Calculated properties

Within ωB97M-V/SMD//B3LYP-D4, the aqueous cleavage of the Si-H bond of Si(SiH3)3-H (a cluster model of silicon) by HF (6 further explicit waters, etchant at 1 mol/L, associative path) (remark: this method missed its lab check) is found to have a Gibbs free energy barrier at 25 °C (largest rise from the reactants or any preceding minimum) of 94.9 kJ/mol, a log10 of the Eyring rate constant per bond (s⁻¹) at 25 °C and 1 M etchant of -3.8 and a log10 of the dilute-limit bimolecular TST rate constant per bond in M⁻¹ s⁻¹ at 25 °C of -3.8. the cleavage of the Ga–N bond by aqueous HF₂⁻ in the Ga(OH)F(H₂O)-NHGa(OH)₂(H₂O) cluster model of GaN (3 further explicit waters, etchant at 1 mol/L, an alternative to the lowest path found, a path on which the metal first binds the new group) was studied in LC-ωPBE-D3(BJ)/SMD//B3LYP-D4 (remark: this method missed its lab check; the metal has fewer neighbors than in many solids, so may react far more easily than its film; the metal may hold too few waters; ωB97M-V's barriers on metals are below measured ones; forms with a further bridge, which can be much lower, were left out), where its Gibbs free energy barrier at 25 °C (largest rise from the reactants or any preceding minimum) equals 67.0 kJ/mol. the aqueous reaction Y(OH)₂(H₂O)-OSi(OH)₃ + H₃PO₄ (Y–O cleavage, Y silicate cluster model) (3 further explicit waters, etchant at 1 mol/L, an alternative to the lowest path found, a path on which the metal first binds the new group) was studied in ωB97M-V/SMD//B3LYP-D4 (remark: this method missed its lab check; the metal has fewer neighbors than in many solids, so may react far more easily than its film; the metal may hold too few waters; ωB97M-V's barriers on metals are below measured ones; forms with a further bridge, which can be much lower, were left out), where its Gibbs free energy barrier at 25 °C (largest rise from the reactants or any preceding minimum) equals 46.4 kJ/mol. Within ωB97M-V/SMD//B3LYP-D4, the aqueous cleavage of the Si-O bond of SiF3-OSi(OH)3 (a cluster model of SiO2) by HF (1 further explicit water, etchant at 1 mol/L, an alternative to the lowest path found, associative path) (remark: this method missed its lab check; a structure keeps a stray imaginary mode) is found to have a Gibbs free energy barrier at 25 °C (largest rise from the reactants or any preceding minimum) of 43.9 kJ/mol.